First-principles data

Within DFT-PBE, the IrNi₃ (112̄0) surface (R3̄m, #166) (film thickness 7.8 Å) is found to have an electronic DOS in a window of about ±0.2 eV centered on the Fermi energy of 1.758 states/eV per atom, a spin polarization around the Fermi energy of -46.53 % and a largest on-site spin moment of 0.806 μ_B. Within DFT-PBEsol, a (111)-oriented slab of Ru (roughly 13 angstroms thick) is found to have an electronic DOS in a window of about ±0.2 eV centered on the Fermi energy of 1.219 states/eV per atom. Within DFT-PBEsol, the Heusler ScCu₂In (110) surface (film thickness 4.5 Å) is found to have an electronic DOS in a window of about ±0.2 eV centered on the Fermi energy of 0.645 states/eV per atom. Within PBE+SOC, the rock-salt LaAs (001) surface (film thickness 6.2 Å) is found to have an electronic DOS in a window of about ±0.2 eV centered on the Fermi energy of 0.054 states/eV per atom. Within DFT-PBE, the Pt₃PdBi₈ (0001) surface (R3̄, #148) (film thickness 3.9 Å) is found to have an electronic DOS in a window of about ±0.2 eV centered on the Fermi energy of 0.268 states/eV per atom. The (010) surface of PdNiSi2 (Pmn21) (5.4 Å film) was studied in DFT-PBE, where its electronic DOS in a window of about ±0.2 eV centered on the Fermi energy equals 0.650 states/eV per atom. Li2AgSn (Fm-3m) was studied in DFT-PBE, where its electronic DOS in a window of about ±0.2 eV centered on the Fermi energy equals 0.267 states/eV per atom and its ⟨v_F⟩ equals 11.17 10⁵ m/s. Within rVV10, a free-standing 2D crystal of Mn₂SbPSe₆ (R3, #146) (1L) is found to have an electronic DOS in a window of about ±0.2 eV centered on the Fermi energy of 0.341 states/eV per atom, a spin polarization around the Fermi energy of 94.33 % and a largest on-site spin moment of 3.663 μ_B. Within SCAN, a (110)-oriented slab of LiRuGa₂ (roughly 11 angstroms thick) is found to have an electronic DOS in a window of about ±0.2 eV centered on the Fermi energy of 0.435 states/eV per atom. The (110) surface of Li2PtSb (F-43m) (4.5 Å film) was studied in DFT-r2SCAN, where its electronic DOS in a window of about ±0.2 eV centered on the Fermi energy equals 0.372 states/eV per atom. The (010) surface of WVO4 (Cmmm) (10.3 Å film) was studied in DFT-PBE, where its electronic DOS in a window of about ±0.2 eV centered on the Fermi energy equals 0.493 states/eV per atom, its spin polarization around the Fermi energy equals 48.88 % and its largest on-site spin moment equals 1.795 μ_B. A (110)-oriented slab of WSi₂ (approximately 11 Å thick, with Ta on the outermost W sites) was studied in DFT-PBEsol, where its electronic DOS in a window of about ±0.2 eV centered on the Fermi energy equals 0.526 states/eV per atom.